Al(iBu)3 adsorbed on hydroxylated α-Al2O3(0001), with 15.3 bridging OH per nm², molecularly adsorbed at 0.73 per nm² by r2SCAN+rVV10 (remark: not checked against measurements) -> adsorption energy (negative if bound) -1.84 eV
(010) surface of fluorinated β-Ga2O3, 11.6 F atoms/nm², reaction Ga* + 3 F* + 2 CH4(g) → Ga vacancy + GaF(CH3)2(g) + 2 HF(g) at a top Ga atom (originally bonded to 3 F and 2 O), 1.37 nm² slab cell by HSE06-D3(BJ)//r2SCAN+rVV10 (remark: r2SCAN+rVV10 missed its lab check on which materials etch; the surface is metastable, as it has a lower form) -> overall reaction energy per atom removed 5.77 eV
Si(100)-(2×1), with one OH and one H on each dimer, and every OH on the same side of the row, surface O atom (bonded to H and Si, and to Mo of the adsorbate; donating an H bond to O; level with the adsorbate-free surface's top heavy atom) beside intact adsorbed MoO2Cl2, coverage 0.85 per nm² by r2SCAN ΔSCF on r2SCAN+rVV10 geometries (remark: its lab check passed, but had no case like this; at best metastable, as a reacted form is lower) -> core-level O 1s binding energy (from the vacuum level of the adsorbate-free surface, calibrated to one measured line) 537.28 eV
an adlayer of NH on Si-terminated CoSi2(111), 1.12 nm² cell by optB88-vdW//rev-vdW-DF2 (remark: not checked against measurements; the surface itself rearranges; lies above a mixture of thinner and denser layers in rev-vdW-DF2) -> mean formation energy per adsorbate (5.4 per nm², against NH3(g) and H2(g)) -0.04 eV, mean formation energy per adsorbate (8.1 per nm², against NH3(g) and H2(g)) -0.07 eV, mean formation energy per adsorbate (14.3 per nm², against NH3(g) and H2(g)) 0.08 eV